First-principles data

- Ga$_{4}$Ag$_{4}$S$_{6}$TeSe (space group P1): PET-OMat-S (machine-learned potential) formation energy -0.46 eV/atom
- Ru$_{2}$LaSi$_{2}$ (space group I4/mmm), neutral Ru vacancy, 25-atom supercell, referenced to the pure elements: DFT-PBE (remark: doubtful: it includes the strain energy of another functional's geometry) formation energy 2.38 eV
- Pt$_{2}$GeSi, (001)-cut slab, ~11 Å thick, indexed on the ordered crystal's axes: DFT-PBEsol lattice constant a 4.630 Å, lattice constant b 4.919 Å, mean distance to the nearest neighbour 2.414 Å, height between the outermost atoms 8.738 Å
- CuSe2 (space group Pa-3), (001) surface, 9.1 Å film: DFT-PBEsol density of states within about 0.2 eV of the Fermi level 0.665 states/eV per atom
- (010) AlGaAsP surface (space group Cm), d$_{slab}$ = 11.8 Å: DFT-PBEsol calculated smallest direct gap 1.501 eV
- ZnPO$_{3}$ (space group R3): PBE+D3 formation energy -1.58 eV/atom
- wurtzite InN (space group P63mc), (11-20) surface, 3.6 Å film: MACE-MPA-0 (machine-learned potential) surface energy 1.01 J/m2
- (11$\bar{2}$0) WTaN$_{2}$ surface (space group P3m1), d$_{slab}$ = 7.6 Å: DFT-r2SCAN density of states within about 0.2 eV of the Fermi level 0.391 states/eV per atom
- (010) Zn$_{2}$SSe surface (space group Pmc2$_{1}$), d$_{slab}$ = 13.7 Å: DFT (LDA) electron affinity 4.10 eV
- Ir$_{3}$Ni (space group Pm$\bar{3}$m): rSCAN calculated band gap 0.00 eV
- Hf2NbN3 (space group Immm): DFT-PBEsol calculated band gap 0.00 eV
- WFeCo2P2 (space group Pmn21), (100) surface, 5.4 Å film: DFT-PBEsol work function 4.87 eV
- (11$\bar{2}$0) CSi$_{3}$ surface (space group P3m1), d$_{slab}$ = 10.1 Å: DFT-r2SCAN work function 4.65 eV
- Ga$_{2}$SbAs (space group P$\bar{4}$m2): r2SCANh calculated widest gap near the Fermi level 0.921 eV, calculated gap between filled and empty levels 0.921 eV [measured: GaAs0.5Sb0.5 (alloy, F-43m): band gap = 0.81 eV]
- SnO (space group Pmn2$_{1}$), atomically thin sheet, 4 layers thick: PBE+D3(BJ) electron effective mass 0.31 m_e
- willemite-II Si3N4 (space group I-43d), neutral N vacancy, 28-atom cell, N-rich: SevenNet-0 (machine-learned potential) formation energy 5.14 eV